DFT results

According to PBEsol, W2CoNi (P4/mmm) (remark: not the ground state; doubtful) has a unit-cell parameter c of 5.220 Å.
At the PBE level, Al16Ni3Ho4 (P4/mmm) shows an a of 6.040 Å and a unit-cell parameter c of 11.07 Å.
According to MACE-MPA-0 (machine-learned potential), Mg2Sr (P63/mmc) has a min. optical phonon freq. at Γ (imag. as negative) of 57.87 cm-1.
According to PBE, Sn2GeSi3N8 (C2) (+1.6% equibiaxial strain in (001)) has an E_strained − E_unstrained of 7.015 meV per atom and an avg. in-plane stress (+ = tension) of 6.010 GPa.
At the PET-OMat-S (machine-learned potential) level, Ga2In2Sb3As (R3m) shows a mean atomic volume of 32 Å³ per atom.
According to MACE-MPA-0+D3(BJ) (machine-learned potential), VSnS4 (P3m1) (-0.75% biaxial strain in the (0001) plane) has a mean atomic volume of 19 Å³ per atom.
According to PBE, tetragonal TiPbO3 (ε_[100] = +1.2%, uniaxial) (remark: without LO-TO splitting) has a highest phonon wavenumber at q = 0 (without LO–TO splitting) of 748 cm-1. Experiment gives unstrained TiPbO3 (tetragonal, P4mm) a highest zone-centre phonon of 794 cm⁻¹ (single crystal, A1(LO3) mode, Raman).
According to revPBE, SnZrSr2O6 (P4/mmm) has a mean atomic volume of 15 Å³ per atom.